Computed values

crystal & system & theory & remark & core-level Mo 3d5/2 binding energy (from the Fermi level, calibrated to one measured line) [eV] & core-level Mo 3d5/2 binding-energy shift (relative to the substrate's own line) [eV] \\
\hline
clean Mo(110) surface & surface Mo atom (bonded to H and 10 Mo; level with the adsorbate-free surface's top heavy atom; one of 3 alike) beside reacted HCl (split into Cl (on Mo) and H (on Mo)), θ = 0.89 nm⁻² & RPBE ΔSCF on r²SCAN+rVV10 geometries & other products may be lower & 227.72 & -0.17 \\